Formula, System, Theory, Remark, Lowest temperature of the ALD window (scanned from 50 to 400 °C) [°C]
three-step thermal ALD cycle Ru(chd)(CO)₃ → O₂ → H₂ depositing Ru on Ru(101̄5), "doses: 10 Pa for 2 s then 100 Pa for 10 s then 100 Pa for 10 s, with 5 s purges, chd: 1,3-cyclohexadiene", a mean-field microkinetic model on r2SCAN+rVV10//rev-vdW-DF2 (worse than guessing on published processes), "this model missed its lab check; every site acts as a step edge in the model; the precursor already loosens a ligand as it lands; the model has no sink for the precursor's carbon, so any that stays limits growth; saturation is unsure, as dense layers rebuild the surface; the window has gaps", 50